{"formula": "AgCuAl2", "sg": "Cm", "xc": "PBEsol", "avg. NN distance at the Ag site (13 neighbors) [angstrom]": 2.833}